Calculated properties

With SG4, we obtain for Ti2Sn (Pnma, No. 62) a density of states within about 0.4 eV of the Fermi level of 1.030 states/eV per atom.
Calculations on Mn4C (Pm-3m, No. 221) with r²SCAN+rVV10 yield a density of states within about 0.4 eV of the Fermi level of 0.715 states/eV per atom, a spin polarisation near the Fermi level of -30.35 % and a largest spin moment on one atom of 3.994 μB.
Calculations on a neutral C interstitial in TaIr7 (Fm-3m) (32-atom cell) with r2SCAN meta-GGA yield a density of states within about 0.4 eV of the Fermi level of 0.668 states/eV per atom.
With r2SCAN meta-GGA, we obtain for Hf3V2Se9Te (P3m1, No. 156) a density of states within about 0.4 eV of the Fermi level of 0.322 states/eV per atom, a spin polarisation near the Fermi level of 69.58 % and a largest spin moment on one atom of 1.494 μB.
Calculations on Sr2Au3Al4Sb (P-4m2, No. 115) with DFT-LDA yield a density of states within about 0.4 eV of the Fermi level of 0.426 states/eV per atom.
Calculations on Ti4Co7Ge6 (Im-3m, No. 229) with AM05 yield a density of states within about 0.4 eV of the Fermi level of 0.774 states/eV per atom.
With DFT (PBEsol), we obtain for As incorporated on the Pb sublattice in Ba4ScPb3O12 (Im-3m, No. 229) (1 of 6 replaced) a density of states within about 0.4 eV of the Fermi level of 0.500 states/eV per atom.
With rev-vdW-DF2, we obtain for BaPtIrGe2 (I-4m2) a density of states within about 0.4 eV of the Fermi level of 0.435 states/eV per atom.
Calculations on Mo2Ir3B5 (Imm2, No. 44) with rMS-RPBEl yield a density of states within about 0.4 eV of the Fermi level of 0.348 states/eV per atom.
Calculations on neutral interstitial Sb in Ti2SbTe2 (R-3m, No. 166) (35-atom supercell) with rVV10 yield a density of states within about 0.4 eV of the Fermi level of 0.838 states/eV per atom.
Calculations on a neutral Ca vacancy (next to 3 Al, 6 Ca and 5 Mg) in Ca3Mg2Al (Cmmm) (36-atom cell) with TM yield a density of states within about 0.4 eV of the Fermi level of 0.725 states/eV per atom.
With r2SCAN meta-GGA, we obtain for Sc17GaB36 (R-3m) a density of states within about 0.4 eV of the Fermi level of 0.260 states/eV per atom.
With HSE06 hybrid DFT, we obtain for a neutral missing Mn atom in Ta2Mn (I4/mmm, No. 139) (27-atom supercell) a density of states within about 0.4 eV of the Fermi level of 0.358 states/eV per atom.
Calculations on Fe substituting for Ni (next to 8 Ni and 5 Si) in IrNi3Si2 (Pmc21) (1 in 12) with r²SCAN+rVV10 yield a density of states within about 0.4 eV of the Fermi level of 0.324 states/eV per atom, a spin polarisation near the Fermi level of -18.44 %, a net spin moment of the cell of 2.543 μB and a largest spin moment on one atom of 2.526 μB.
With HSE06 hybrid DFT, we obtain for neutral U on the Zn site in UNi4Zn (F-43m, No. 216) (24-atom supercell) a density of states within about 0.4 eV of the Fermi level of 0.467 states/eV per atom, a spin polarisation near the Fermi level of -5.53 %, a net spin moment of the cell of 13.68 μB and a largest spin moment on one atom of 1.470 μB.
Calculations on Ba3PdSn3 (P-1) with HSE06 hybrid DFT yield a density of states within about 0.4 eV of the Fermi level of 0.433 states/eV per atom.
With optB88-vdW, we obtain for Sc10Ge4N3 (I4/mmm, No. 139) a density of states within about 0.4 eV of the Fermi level of 0.626 states/eV per atom.
Calculations on Ga incorporated on the Sn sublattice in L21 MnCo2Sn (1 of 8 replaced) with DFT (PBEsol) yield a density of states within about 0.4 eV of the Fermi level of 0.480 states/eV per atom, a spin polarisation near the Fermi level of 49.15 %, a net spin moment of the cell of 39.2 μB and a largest spin moment on one atom of 3.190 μB.
Calculations on C incorporated on the N sublattice (site 4 of 5) in In3Ga3N5As (Cm, No. 8) (1 of 15 replaced) with r2SCAN meta-GGA yield a density of states within about 0.4 eV of the Fermi level of 0.037 states/eV per atom.
Calculations on Pt7Sn (Fm-3m, No. 225) with BEEF-vdW yield a density of states within about 0.4 eV of the Fermi level of 0.997 states/eV per atom.
With r2SCAN meta-GGA, we obtain for Pt3In2 (P63/mmc, No. 194) (remark: doubtful) a density of states within about 0.4 eV of the Fermi level of 0.207 states/eV per atom.
Calculations on a neutral missing Ni atom in PtNiAl2 (I-4m2, No. 119) (36-atom supercell) with r2SCAN meta-GGA yield a density of states within about 0.4 eV of the Fermi level of 0.255 states/eV per atom.
Calculations on a neutral Cu vacancy (4-fold site) in La2Cu3Ga4Al (P-4m2) (30-atom cell) with r2SCAN meta-GGA yield a density of states within about 0.4 eV of the Fermi level of 0.446 states/eV per atom.
With r²SCAN+D3(BJ)-ATM, we obtain for Ba2Cd (I4/mmm) a density of states within about 0.4 eV of the Fermi level of 0.946 states/eV per atom.
Calculations on GaBiSe2Te (P3m1, No. 156) with r²SCAN+rVV10 yield a density of states within about 0.4 eV of the Fermi level of 0.083 states/eV per atom.
With DFT (PBEsol), we obtain for Cr incorporated on the Al sublattice (6-fold site) in δ-Pd2Al3 (1 of 27 replaced) a density of states within about 0.4 eV of the Fermi level of 0.294 states/eV per atom, a spin polarisation near the Fermi level of 15.94 %, a net spin moment of the cell of 3.923 μB and a largest spin moment on one atom of 3.367 μB.
With BLYP, we obtain for a neutral missing Ta atom in Ta2W3C5 (Amm2, No. 38) (30-atom supercell) a density of states within about 0.4 eV of the Fermi level of 0.441 states/eV per atom.
Calculations on a neutral missing Pt atom (5-fold site) in Y2CrPt3Si4 (P-4m2, No. 115) (30-atom supercell) with r²SCAN+rVV10 yield a density of states within about 0.4 eV of the Fermi level of 0.347 states/eV per atom, a spin polarisation near the Fermi level of -2.07 %, a net spin moment of the cell of 8.206 μB and a largest spin moment on one atom of 2.860 μB.
With r2SCAN meta-GGA, we obtain for vanadium incorporated on the Cr sublattice in TiCr2 (Fd-3m, No. 227) (1 of 16 replaced) a density of states within about 0.4 eV of the Fermi level of 0.628 states/eV per atom.
Calculations on TiRhCu4 (F-43m, No. 216) with r²SCAN+SOC yield a density of states within about 0.4 eV of the Fermi level of 0.621 states/eV per atom.
Calculations on La incorporated on the Sr sublattice in Sr2AuZn4Ge3 (C222, No. 21) (1 of 6 replaced) with OFR2 yield a density of states within about 0.4 eV of the Fermi level of 0.309 states/eV per atom.
Calculations on Hf incorporated on the Sc sublattice in Sc3Ir2Ga3 (P31m, No. 157) (1 of 9 replaced) with OFR2 yield a density of states within about 0.4 eV of the Fermi level of 0.571 states/eV per atom.